Simulation summary

When a slab model of the (100) surface of Nb₂Mo₃ intermetallic (slab thickness ca. 13 Å, Miller indices {211} in the underlying cubic lattice, Re substitution at the outermost Mo positions) is calculated with r²SCAN, the electron work function is 4.5 eV.
We ran LDA on the (010) facet of beryllium zinc oxide Be₃ZnO₄ (Amm2) (10.2 Å thick) and found that its electron work function is 4.9 eV.
When a neutral As-site vacancy in a sheet of GeAsSe (24-atom supercell) is calculated with PBEsol (remark: doubtful), the electron work function is 4.6 eV.
We ran PBEsol on the (100) facet of orthorhombic palladium monogermanide (11.4 Å thick) and found that its electron work function is 4.7 eV.